First-principles data

BEEF-vdW run on GaInSe3 in R3m, rhombohedral finished: cell volume per atom = 26.0 A^3/atom
PBEsol run on LaIn3As2 in P-3m1, trigonal finished: cell volume per atom = 24.0 A^3/atom
PET-MAD-S 1.6 (machine-learned potential) run on TaBaP2 in R-3m, rhombohedral finished: cell volume per atom = 22.4 A^3/atom
PBEsol run on RbSbV2O6 in I-42m, tetragonal, under 6 GPa pressure (remark: doubtful) finished: cell volume per atom = 10.8 A^3/atom